Calculated properties

[r2SCAN] C₅Cl₃MnO₅Sn (P2₁/c), +1% equibiaxial strain in (001): calculated E_g (direct) = 3.878 eV
[HSE06] baddeleyite TiO₂, under uniaxial strain of +3% in the [010] direction, other dimensions fixed: calculated E_g (direct) = 3.989 eV, hole effective mass (harmonic mean over directions) = 1.052 mₑ, total energy per atom referenced to zero strain = 8.835 meV/atom, tension-positive uniaxial stress = 9.795 GPa; vs experimental value: unstrained TiO2 (anatase, I41/amd): smallest direct gap 3.5 eV, hole mass 0.8 m_e